Computed values

Formula & Space group & Theory & Longitudinal sound speed in the polycrystalline material [km/s] & Aggregate shear-wave velocity V$_{S}$ [km/s] & Debye temperature from elastic wave velocities [K] \\
\hline
Ag3 Al2 Ga1 Se6 & C2, no. 5 & PBEsol & 4.021 & 1.843 & 214.0 \\